{"formula": "V₇Mo₂", "sg": "#12", "case": "(1 0 0) surface, 13.5 Å film", "xc": "GGA-PBEsol", "WF [eV]": 3.94}
{"formula": "Pt₆Ni₂Al", "case": "thin (001)-oriented layer, about 8 Å thick (on the ordered crystal's own axes)", "xc": "PBEsol+SOC", "WF [eV]": 5.29}
{"formula": "ScHfN₂", "sg": "#166", "case": "(11-20) surface, 4.8 Å film", "xc": "r²SCAN", "WF [eV]": 2.89}
{"formula": "Sr2Pd4As3", "sg": "I-4m2", "case": "(100) surface, 8.5 Å film", "xc": "r²SCAN", "WF [eV]": 3.88}
{"formula": "Mg₃HfNi₄", "sg": "#123", "case": "(1 1 0) surface, 4.3 Å film", "xc": "GGA-PBEsol", "WF [eV]": 3.68}
{"formula": "Ti₅NbIr₆", "sg": "#71", "case": "(0 0 1) surface, 12.2 Å film", "xc": "r²SCAN", "WF [eV]": 4.52}
{"formula": "Y2NiZn", "case": "(110) film, about 10 Å thick, with Lu for the outermost Y", "xc": "r²SCAN", "WF [eV]": 3.45}
{"formula": "SrAl₂", "sg": "#191", "case": "(11-20) surface, 13.9 Å film", "xc": "r²SCAN", "WF [eV]": 3.81}
{"formula": "LuAu₃", "case": "thin (100)-oriented layer, about 7 Å thick, with Ag for the outermost Au", "xc": "GGA-PBEsol", "WF [eV]": 4.15}
{"formula": "Pt₄B", "sg": "#166", "case": "(0001) surface, 5.3 Å film", "xc": "r²SCAN", "WF [eV]": 5.43}
{"formula": "AuSn", "sg": "#62", "case": "(0 1 0) surface, 10.7 Å film", "xc": "HSE", "WF [eV]": 4.39}
{"formula": "Ni2AuCu", "sg": "P4mm", "case": "(110) surface, 7.7 Å film", "xc": "GGA-PBEsol", "WF [eV]": 5.10}
{"formula": "YScPd2", "sg": "P4/mmm", "case": "(110) surface, 9.5 Å film", "xc": "GGA-PBEsol", "WF [eV]": 3.32}
{"formula": "TiNiGe", "sg": "Pnma", "case": "(010) surface, 5.6 Å film", "xc": "GGA-PBEsol", "WF [eV]": 4.59}
{"formula": "Ta₆Al₇", "sg": "#166", "case": "(10-11) surface, 13.1 Å film", "xc": "r²SCAN", "WF [eV]": 4.00}
{"formula": "TaRuCu₂", "sg": "#139", "case": "(1 0 0) surface, 9.1 Å film", "xc": "GGA-PBEsol", "WF [eV]": 4.60}